Calculated properties

1. BaZrCo2 (#123): DFT-HSE06 magnetic moment 0.5 μB per atom
2. TaNb3B4 (Cm): DFT-r2SCAN lowest optical phonon at the zone centre (negative if imaginary) 188.1 cm⁻¹
3. LaPtGe2As (#107): DFT-PBEsol elastic constant C33 145.5 GPa, elastic constant C44 29.14 GPa, Poisson's ratio (Hill average) 0.348, longitudinal speed of sound in a polycrystal 4.083 km/s, transverse speed of sound in a polycrystal 1.973 km/s, elastic Debye temperature 243.1 K
4. CaFe2O4-type strontium indium oxide, under biaxial strain of -3% in the (010) plane, other dimensions fixed: PET-MAD-S 1.6+D3(BJ) (machine-learned potential) energy relative to the unstrained cell 25.57 meV/atom, mean in-plane stress, positive in tension -10.96 GPa
5. Nb4Ru (I4/m): DFT-PBEsol formation energy -0.2 eV per atom
6. Pd2AgSb (Fm-3m): DFT-PBEsol density of states within about 0.2 eV of the Fermi level 0.421 states/eV per atom, mean Fermi velocity 7.183 10⁵ m/s, shear modulus (Hill average) 25.12 GPa, Young's modulus (Hill average) 71.27 GPa, elastic constant C11 155.8 GPa, elastic constant C12 141.4 GPa
7. Li3Zn (#187): rMS-RPBEl (remark: doubtful: the cell isn't fully relaxed) formation energy 0.0 eV per atom
8. Y3Cu (P4/mmm): DFT-PBEsol resistivity times mean free path, ρλ (in the basal plane) 10.30 10⁻¹⁶ Ω m², resistivity times mean free path, ρλ (along c) 23.78 10⁻¹⁶ Ω m²
9. MgCdHg2Se4 (#121), uniaxial [100] strain of -1.6%: DFT-HSE06 (remark: without LO-TO splitting) highest zone-center phonon 273 cm⁻¹
10. MnInSi (Pmmm): DFT-HSE06 density of states within about 0.4 eV of the Fermi level 0.369 states/eV per atom, largest spin moment on one atom 3.980 μB
11. YZr2N3 (I4/mmm): optB88-vdW volume 13 Å³ per atom
12. AsF4 (#1), at 3 GPa: G0W0+BSE binding energy of the lowest direct exciton 2.976 eV, energy of the lowest bright exciton 6.206 eV, refractive index at 589 nm with excitons 1.591
13. Pd6In3Mg2Ga (#65): r²SCAN+SOC volume 16 Å³ per atom
14. As2OSeS (#1), under biaxial strain of -2.4% in the (010) plane, other dimensions fixed: PET-MAD-S 1.6+D3(BJ) (machine-learned potential) lowest optical phonon at the zone centre (negative if imaginary) 46.62 cm⁻¹
15. CsAgCdSe2 (#67): DFT-PBEsol calculated band gap 1.6 eV
16. NiAs-type baria (#194), under biaxial strain of +2% in the (10-10) plane, other dimensions fixed: DFT-PBEsol lowest optical phonon at the zone centre (negative if imaginary) 73.72 cm⁻¹
17. GaAlBP3 (#20): DFT-PBEsol (remark: without LO-TO splitting) highest zone-center phonon 668 cm⁻¹
18. Nb2ZrTiN4 (#156): DFT-r2SCAN density of states within about 0.2 eV of the Fermi level 0.331 states/eV per atom
19. TiNbGaC (P-3m1): PET-OMat-S (machine-learned potential) elastic constant C44 112.1 GPa, Poisson's ratio (Hill average) 0.233, longitudinal speed of sound in a polycrystal 6.684 km/s, transverse speed of sound in a polycrystal 3.944 km/s, elastic Debye temperature 536.2 K
20. Ga2AlP2As (#44): SevenNet-0 (machine-learned potential) lowest optical phonon at the zone centre (negative if imaginary) 100.7 cm⁻¹
21. HfZr3W4N4 (#107): DFT-PBEsol (remark: without LO-TO splitting) highest zone-center phonon 597 cm⁻¹
22. FeIr3 (#123), (110) in-plane biaxial strain of +2.4%: TM magnetic moment 0.0 μB per atom
23. AlBNP (#156), at 5 GPa: DFT-HSE06 calculated band gap 2.1 eV
24. BaLaBS4 (#12): DFT-PBEsol volume 24 Å³ per atom
25. AgHg2BSe3S (#31): DFT-r2SCAN volume 23 Å³ per atom
26. Na2LaBiTeS3 (#6): DFT-r2SCAN highest zone-centre vibration of the computed cell 247.6 cm⁻¹, energy of mixing from Na2LaBiTe4 and Na2LaBiS4 in the P2/m structure 10.47 meV/atom
27. Hg2Zn4Se3Te3 (#156): DFT-PBEsol (remark: without LO-TO splitting) highest zone-center phonon 222 cm⁻¹
28. In3Ga3SSe5 (#8), (001) in-plane biaxial strain of +0.5%: r²SCAN+D3(BJ) energy relative to the unstrained cell 0.238 meV/atom, mean in-plane stress, positive in tension 0.285 GPa
29. Sn2Zn3Te5 (I-4m2): MACE-MPA-0 (machine-learned potential) (remark: without LO-TO splitting) highest zone-center phonon 162 cm⁻¹
30. MgNi3Sc4 (#229): TPSS volume 17 Å³ per atom
31. HgPt3Al8 (#221): DFT (LDA) lowest optical phonon at the zone centre (negative if imaginary) 92.02 cm⁻¹
32. Al2Te5 (#36), under biaxial strain of +2% in the (001) plane, other dimensions fixed: rVV10 (remark: without LO-TO splitting) highest zone-center phonon 352 cm⁻¹